non-polar Pbcn phase of HfO2 with 3.12% of the cations replaced by Gd and 3.12% by Ta, zero pressure, one Hf30GdTaO64 SQS
functional: r2SCAN+rVV10
volume per cation site: 36.55 Å³

wz-GaN with a cation-site Sc concentration of 25%, (0001) film, -2% epitaxial strain, one Ga36Sc12N48 SQS supercell
functional: r2SCAN+rVV10
volume per cation site: 23.45 Å³
c/a ratio: 1.650
mean internal parameter u: 0.3758
mean in-plane stress (positive if tensile): -7.2 GPa

Ba-doped polar orthorhombic ZrO2 (Pca2₁) with Ba on 6.25% of cation sites and charge-compensating vacancies on 3.12% of O sites, (001) film, -2% epitaxial strain, one Zr30Ba2O62 SQS supercell
functional: r2SCAN+rVV10
volume per cation site: 33.63 Å³
mean polar displacement of the anions from their fluorite sites: 0.319 Å
mean in-plane stress (positive if tensile): -8.2 GPa

Al-doped polar orthorhombic ZrO2 (Pca2₁) with Al on 6.25% of cation sites and charge-compensating vacancies on 1.56% of O sites, (001) film, -3% epitaxial strain, one Zr30Al2O63 SQS supercell
functional: r2SCAN+rVV10
volume per cation site: 32.22 Å³
mean polar displacement of the anions from their fluorite sites: 0.254 Å
mean in-plane stress (positive if tensile): -13.9 GPa

tetragonal (P42/nmc) Hf0.5Zr0.5O2:Gd with Gd at a cation-site fraction of 6.25% and compensating V_O at an O-site fraction of 1.56%, coherent with the (001) plane of the polar phase at -2% biaxial strain, in its own most stable orientation, one SQS supercell (Hf15Zr15Gd2O63)
functional: r2SCAN+rVV10
volume per cation site: 33.27 Å³
mean in-plane stress (positive if tensile): -4.3 GPa

wurtzite AlN with 8.33% Mg and 8.33% Hf on the cation sublattice, (0001) film, -3% epitaxial strain, one Al40Mg4Hf4N48 SQS supercell
functional: r2SCAN+rVV10
volume per cation site: 20.92 Å³
c/a ratio: 1.660
mean internal parameter u: 0.3763
mean in-plane stress (positive if tensile): -13.8 GPa

GaN with 8.33% cation-site Gd doping in the layered-hexagonal (h-BN-type) phase, layers held planar, Ga44Gd4N48 SQS supercell, one configuration, coherent with wurtzite (0001) at -1% biaxial strain
functional: r2SCAN+rVV10
volume per cation site: 23.71 Å³
c/a ratio: 1.667
mean in-plane stress (positive if tensile): -18.5 GPa

tetragonal (P42/nmc) Hf0.5Zr0.5O2:Sr with Sr at a cation-site fraction of 3.12% and compensating V_O at an O-site fraction of 1.56%, coherent with the (111) plane of the polar phase at -1% biaxial strain, in its own most stable orientation, one SQS supercell (Zr16Hf15SrO63)
functional: r2SCAN+rVV10
remark: the tetragonal cell is distorted, and is tetragonal only on average
volume per cation site: 33.59 Å³
mean in-plane stress (positive if tensile): -0.8 GPa

lutetium and tantalum co-doped ZrO2, antipolar orthorhombic phase (Pbca), at 3.12% and 3.12% of cation sites, respectively, zero pressure, one Zr30LuTaO64 SQS
functional: r2SCAN+rVV10
volume per cation site: 33.63 Å³

HfO2 in the polar orthorhombic Pca2_1 phase, (101)-oriented film, +2% biaxial strain
functional: r2SCAN+rVV10
volume per cation site: 33.87 Å³
mean polar displacement of the anions from their fluorite sites: 0.267 Å
mean in-plane stress (positive if tensile): 7.4 GPa

layered hexagonal (held flat) ZnO with uncompensated vacancies on 6.25% of the O sites, fully relaxed Zn48O45 supercell
functional: r2SCAN+rVV10
volume per cation site: 22.01 Å³
c/a ratio: 1.330

wz-Al0.67Sc0.33N with a cation-site B concentration of 8.33%, no applied stress, one quasirandom Al28Sc16B4N48 supercell, single-domain homogeneous reversal by way of the h-BN-type structure
functional: r2SCAN+rVV10
volume per cation site (at the transition state): 21.56 Å³
c/a ratio (at the transition state): 1.322
calculated band gap (at the transition state): 1.98 eV

wz-Al0.75Sc0.25N with a cation-site Y concentration of 8.33%, (0001) film, +1% biaxial strain, Al32Sc12Y4N48 SQS cell, homogeneous polarization switching via the h-BN-like structure
functional: r2SCAN+rVV10
volume per cation site (at the transition state): 21.51 Å³
c/a ratio (at the transition state): 1.362
calculated band gap (at the transition state): 1.82 eV

layered hexagonal (held flat) Al0.83Sc0.17N with O on 12.5% of the anion sites and compensating vacancies on 4.17% of the cation sites, stress-free, one quasi-random Al38Sc8N42O6 cell
functional: r2SCAN+rVV10
volume per cation site: 20.50 Å³
c/a ratio: 1.248

cubic rocksalt (B1) ZnO with sodium and aluminum substituting 16.7% and 16.7% of the cations, respectively, zero pressure, one Zn32Na8Al8O48 SQS
functional: r2SCAN+rVV10
volume per cation site: 19.13 Å³

antipolar orthorhombic (Pbca) Hf0.5Zr0.5O2 with Lu on 3.12% of the cation sites and Ta on 3.12% of the cation sites, stress-free, one quasi-random Hf15Zr15LuTaO64 cell
functional: r2SCAN+rVV10
volume per cation site: 33.27 Å³

Y-doped polar orthorhombic ZrO2 (Pca2₁) with Y on 6.25% of cation sites and charge-compensating vacancies on 1.56% of O sites, (111)-oriented film at -3% biaxial strain, single Zr30Y2O63 special quasirandom structure, lowest unconstrained polarization-switching path found for 32 formula units
functional: r2SCAN+rVV10
volume per cation site (at the transition state): 33.39 Å³
calculated band gap (at the transition state): 4.10 eV

tetragonal (P42/nmc) HfO2 with Al on 12.5% of the cation sites and compensating vacancies on 3.12% of the O sites, with the dopants clustered on neighbouring sites, fully relaxed Hf28Al4O62 supercell
functional: r2SCAN+rVV10
remark: the tetragonal cell is distorted, and is tetragonal only on average
volume per cation site: 32.78 Å³

Sc-doped polar orthorhombic HfO2 (Pca2₁) with Sc on 6.25% of cation sites and charge-compensating vacancies on 1.56% of O sites, (111) film, 0% epitaxial strain, one Hf30Sc2O63 SQS supercell
functional: r2SCAN+rVV10
volume per cation site: 33.14 Å³
mean polar displacement of the anions from their fluorite sites: 0.273 Å
mean in-plane stress (positive if tensile): 0.1 GPa

Gd,Ge-codoped t-Hf0.5Zr0.5O2 (P42/nmc) with 12.5% Gd and 6.25% Ge on the cation sublattice and 3.12% of O sites vacant for charge compensation, zero pressure, one Hf13Zr13Gd4Ge2O62 SQS
functional: r2SCAN+rVV10
volume per cation site: 33.72 Å³

wurtzite GaN with Zn on 4.17% of the cation sites and Hf on 4.17% of the cation sites, stress-free, one quasi-random Ga44Zn2Hf2N48 cell, uniform polarization reversal through the layered hexagonal structure
functional: r2SCAN+rVV10
volume per cation site (at the transition state): 22.49 Å³
c/a ratio (at the transition state): 1.417
calculated band gap (at the transition state): 1.83 eV

polar orthorhombic (Pca21) ZrO2 with Nd on 6.25% of the cation sites and compensating vacancies on 1.56% of the O sites, stress-free, one quasi-random Zr30Nd2O63 cell
functional: r2SCAN+rVV10
volume per cation site: 34.46 Å³
mean polar displacement of the anions from their fluorite sites: 0.273 Å

Hf0.5Zr0.5O2:Ge (Pca2₁, Ge on 6.25% of cation sites), (001)-oriented film at +2% biaxial strain, single Hf15Zr15Ge2O64 special quasirandom structure, lowest unconstrained polarization-switching path found for 32 formula units
functional: r2SCAN+rVV10
volume per cation site (at the transition state): 34.47 Å³
calculated band gap (at the transition state): 4.46 eV

polar orthorhombic (Pca21) Hf0.5Zr0.5O2 with Ce on 18.8% of the cation sites, stress-free, one quasi-random Hf13Zr13Ce6O64 cell, lowest unconstrained path found for polarization reversal in 32 formula units
functional: r2SCAN+rVV10
volume per cation site (at the transition state): 34.93 Å³
calculated band gap (at the transition state): 2.33 eV

zinc blende GaN with Mg on 16.7% of the cation sites and Si on 16.7% of the cation sites, stress-free, one quasi-random Ga32Mg8Si8N48 cell
functional: r2SCAN+rVV10
volume per cation site: 22.19 Å³

antipolar orthorhombic (Pbca) HfO2 with Sn on 6.25% of cation sites and uncompensated O vacancies on 1.56% of O sites, zero pressure, one Hf30Sn2O63 SQS
functional: r2SCAN+rVV10
volume per cation site: 32.91 Å³

Y,Gd-codoped t-Hf0.5Zr0.5O2 (P42/nmc) with 6.25% Y and 6.25% Gd on the cation sublattice and 3.12% of O sites vacant for charge compensation, zero pressure, one Hf14Zr14Y2Gd2O62 SQS
functional: r2SCAN+rVV10
remark: the tetragonal cell is distorted, and is tetragonal only on average; nearer to cubic than to tetragonal
volume per cation site: 33.71 Å³

h-BN-like Al0.75Sc0.25N with 6.25% Si and 2.08% compensating vacancies on the cation sublattice, constrained to be planar, zero pressure, one Al32Sc12Si3N48 SQS
functional: r2SCAN+rVV10
volume per cation site: 21.06 Å³
c/a ratio: 1.259

tetragonal (P42/nmc) HfO2 with Gd on 6.25% of the cation sites and Nb on 6.25% of the cation sites, stress-free, one quasi-random Hf28Gd2Nb2O64 cell
functional: r2SCAN+rVV10
remark: the tetragonal cell is distorted, and is tetragonal only on average
volume per cation site: 33.47 Å³

wurtzite GaN with 4.17% Mg and 4.17% Si on the cation sublattice, zero pressure, one Ga44Mg2Si2N48 SQS
functional: r2SCAN+rVV10
volume per cation site: 22.51 Å³
c/a ratio: 1.628
mean internal parameter u: 0.3769

Lu,Ta-codoped polar orthorhombic Hf0.5Zr0.5O2 (Pca2₁) with 6.25% Lu and 6.25% Ta on the cation sites, zero pressure, single Hf14Zr14Lu2Ta2O64 SQS realization, lowest switching path found with all atoms free to move independently, 32 f.u.
functional: r2SCAN+rVV10
volume per cation site (at the transition state): 33.61 Å³
calculated band gap (at the transition state): 4.32 eV

Al0.67Sc0.33N with 8.33% cation-site Lu doping in the layered-hexagonal (h-BN-type) phase, layers held planar, zero pressure, one Al28Sc16Lu4N48 SQS
functional: r2SCAN+rVV10
volume per cation site: 22.79 Å³
c/a ratio: 1.251